Computed values

rev-vdW-DF2 gives Rh(CH2CHCH2)3 adsorbed on Rh(111) precovered with 3.8 N per nm² (1.57 nm² cell) a minimum adsorbate–surface C–Rh distance of 2.15 angstrom, a longest Rh–C bond in the adsorbed species of 2.45 angstrom and a maximum C-C bond length within the adsorbate of 1.46 angstrom.